Simulation summary

When HfPtGe (Pnma) is calculated with vdW-DF2, the V/N is 18.5 Å3/atom.